gaseous VO2⁺ (singlet, cation of: vanadium dioxide) was studied in ωB97X-D3(BJ), where its V-O distance (center to ligand) equals 1.531 Å and its O-V-O angle equals 106 degrees.
gaseous VO(NH2)⁺ (doublet, cation of: amidooxovanadium) was studied in ωB97X-D3(BJ), where its V-O distance equals 1.524 Å, its V-N distance equals 1.800 Å and its N-V-O angle equals 113 degrees.
the third transition state in the aqueous cleavage of the V-O bond of VO(OH)2-OVO(OH)2 (a cluster model of V2O5) by H2O2 (keeping its O-O bond) (3 further explicit waters, etchant at 1 mol/L, a path on which the metal first binds the new group; at this point: V-O forms and H transfer) was studied in B3LYP-D4/C-PCM, where its V-O distance (bond to the leaving group) equals 1.757 Å, its magnitude of the imaginary frequency equals 108 cm-1, its V-O distance (forming bond) equals 2.568 Å and its angle between the forming bond and the bond to the leaving group equals 138 degrees.